Computed values

compound & space group & functional & result \\
\hline
Bi1 Gd6 O12 & R$\bar{3}$ & r2SCAN meta-GGA & shear modulus 54.0 GPa; Young's modulus 144 GPa; Poisson ratio 0.34; density 8.12 g/cm³; hydrostatic bulk modulus 147 GPa; universal anisotropy index 0.48 \\
Au1 Cu3 La2 & Fmmm & r2SCAN meta-GGA & resistivity times mean free path along worst axis 18.3 ×10⁻¹⁶ Ω m² \\
Cu2 Mg8 Ru1 & Immm & r2SCAN meta-GGA & energy of formation -0.01 eV per atom \\
Cd1 F8 H2 Mn1 & C2/m & HSE06 hybrid DFT & sizes of the largest moments within atomic spheres (Mn) 2.54 μB \\
Ce4 Mg1 O12 Ti3 & P$\bar{1}$ & r2SCAN+U & field gradient Vzz (Mg) -0.66 ×10²¹ V/m²; field gradient's asymmetry (Mg) 0.20; quadrupole coupling size (Mg) 3.17 MHz; highest NQR line (Mg) 0.943 MHz \\
Al1 Ca3 P3 & Cmce & r2SCAN meta-GGA & distance to the next valence band 0.00 eV \\
Sr2Ni3RhSb4 & P-4m2 & r2SCAN meta-GGA & interband ε2 (0.5 eV) 51; interband ε2 (0.75 eV) 43; interband ε2 (1 eV) 27; interband ε2 (1.25 eV) 20; interband ε2 (1.5 eV) 13; interband ε2 (2 eV) 10 \\
Ga9 Pd3 Y2 & C2/c & r2SCAN meta-GGA & electrons per atom (filled shells, Ga 4p) 2.1; band centre from the Fermi level (filled shells, Ga 4p) -4.28 eV \\
C$_{13}$H$_{7}$Cl$_{2}$N$_{2}$O$_{2}$ & P$\bar{1}$ & HSE06 hybrid DFT & sizes of the largest moments within atomic spheres (O) 0.20 μB \\
Bi1 Ga1 In1 & P2$_{1}$/m & r2SCAN+rVV10 & plasma frequency 7.21 eV; rms Fermi velocity 11.1 ×10⁵ m/s; resistivity times mean free path 11.2 ×10⁻¹⁶ Ω m²; lowest plasma frequency 6.53 eV; highest plasma frequency 7.76 eV; resistivity times mean free path along best axis 9.70 ×10⁻¹⁶ Ω m² \\
Pt2 Rh1 Zn1 & P4/mmm & r2SCAN meta-GGA & bulk modulus 234 GPa \\
double perovskite NaNd$_{2}$IrO$_{6}$ & - & r2SCAN meta-GGA & mean spins with what they induce (Ir) 2 μB \\
Cl6 H2 Po1 & C2/c & r2SCAN+rVV10 & mean Bader charge (H) 0.35 e; mean Bader charge (Po) 1.99 e; mean Bader charge (Cl) -0.45 e \\
C4H3Cl4O4Rb & P-1 & r2SCAN+rVV10 & shear modulus 6.9 GPa; Young's modulus 17.8 GPa; Poisson ratio 0.28; density 2.34 g/cm³; hydrostatic bulk modulus 13.2 GPa; universal anisotropy index 0.76 \\
Ag2 Au8 Sc1 & C2/m & r2SCAN meta-GGA & elastic constant (C46) 0.1 GPa \\
Mn2 Si2 Zr1 & I4/mmm & r2SCAN meta-GGA & magnetisation 0.72 T; spin polarisation at Fermi level -14 % \\